Simulation summary

## ceria (cerium dioxide) (space group Fm-3m, cubic), iridium-for-cerium substitution (Ir_Ce)
r2SCAN results
remark: this charge state isn't settled
Q_Bader(Ir), q = 0: 1.81 e
Q_Bader(Ir), q = -1: 1.56 e
Q_Bader(Ir), q = -3: 0.87 e